DFT results

At the PET-MAD-S 1.6+D3(BJ) (machine-learned potential) level, CsRbHfF4Br2 (Cm) (1 + 1 superlattice) (remark: doubtful: it relaxed to a cell whose proportions differ from the given one's by over 8%) shows a Debye temperature derived from elastic moduli of 121.9 K.
At the r2SCAN+rVV10 level, CuNiO2 (Pmmm, orthorhombic) (1:1 superlattice) shows an electronic density of states near the Fermi level (within about 0.4 eV) of 0.464 states/eV per atom.
At the DFT-PBEsol level, TaIrP (Pnma) shows an electronic density of states near the Fermi level (within about 0.4 eV) of 0.641 states/eV per atom.
At the DFT (LDA) level, Ti8CoIr (P21/m, monoclinic) (2:2 superlattice) shows an electronic density of states near the Fermi level (within about 0.4 eV) of 1.319 states/eV per atom.